1. Ni (Fm-3m), Ru on Ni's site at the 1/2⟨110⟩ edge dislocation, Burgers vector 1/2⟨110⟩, line along ⟨112⟩, glide plane (111), one defect per 8.7 Å of line: r2SCAN on RPBE geometries (remark: this method missed its lab check) Eb to the dislocation, positive if attractive 0.27 eV
2. polar orthorhombic (Pca21) ZrO2 with Mg on 6.25% of the cation sites and compensating vacancies on 3.12% of the O sites, (001) film at +2% biaxial strain, one quasi-random Zr30Mg2O62 cell, single domain, axis 1 the long one and 3 along the polarization as counted from fluorite: r2SCAN+rVV10 (remark: not checked against measurements) piezoelectric strain coefficient d33,f of a clamped thin film, normal to the film plane -4.68 pm/V